First-principles data

According to PBE+D3(BJ), substitutional In on the Si site (site 2 of 2) in SiC (space group Cmc21) (under +2% of biaxial strain in the (11-20) plane, 6.25% In) has a calculated highest occupied to lowest unoccupied eigenvalue gap of 0.000 eV. According to LDA, ScSbSeTe2 (space group Cm) has a calculated highest occupied to lowest unoccupied eigenvalue gap of 0.126 eV. According to LAK, a neutral Ge vacancy (site 3 of 4) in ordered Ge0.7Si0.3 (space group Cm) (30-atom cell) has a calculated highest occupied to lowest unoccupied eigenvalue gap of 0.000 eV. According to PBE+D3(BJ), a neutral Ga vacancy (site 3 of 4) in Ga4Se3S (space group P3m1) (under -2.4% of biaxial strain in the (0001) plane, 32-atom cell) (remark: doubtful: the moment doesn't fit the electron count, so bands are partly filled on this k-mesh) has a calculated highest occupied to lowest unoccupied eigenvalue gap of 0.000 eV. According to GGA-PBE, substitutional Ge on the Ti site in rutile TiO2 (1 in 8) has a calculated highest occupied to lowest unoccupied eigenvalue gap of 1.736 eV. According to GGA-PBE, TiSnSe4 (space group P3m1) has a calculated highest occupied to lowest unoccupied eigenvalue gap of 0.000 eV. According to LDA, substitutional Fe on the Mo site in 2H-MoS2 (space group P63/mmc) (1 in 8) has a calculated highest occupied to lowest unoccupied eigenvalue gap of 0.019 eV. At the HSE06@PBE level, substitutional S on the Se site (2-fold site) in ordered Ba1.5Sr0.5H3NSe6 (space group P-6) (1 in 12) shows a calculated highest occupied to lowest unoccupied eigenvalue gap of 0.755 eV. According to GFN1-xTB (tight binding), a neutral W vacancy (next to 6 Se) in ordered W0.5Mo0.5Se1.75Te0.25 (space group P3m1) (36-atom cell) has a calculated highest occupied to lowest unoccupied eigenvalue gap of 0.000 eV. At the GGA-PBE level, substitutional N on the S site (site 1 of 3) in TiPb2S6 (space group P-3m1) (16.7% N) (remark: doubtful: the moment doesn't fit the electron count, so bands are partly filled on this k-mesh) shows a calculated highest occupied to lowest unoccupied eigenvalue gap of 0.000 eV. At the PBE0 level, substitutional Sb on the Se site (site 1 of 2) in HfSeS (space group Cm) (11.1% Sb) shows a calculated highest occupied to lowest unoccupied eigenvalue gap of 0.000 eV. At the GGA-PBE level, neutral antisite Se on the Sn sublattice in PbSnSe2 (space group R-3m) (28-atom cell) shows a calculated highest occupied to lowest unoccupied eigenvalue gap of 0.000 eV.